First-principles data

## MgMn$_6$Si$_6$ (magnesium manganese silicide) (space group P6/mmm, #191)
DFT (r2SCAN) results
shear modulus G: 102 GPa
Young's modulus (Y): 249 GPa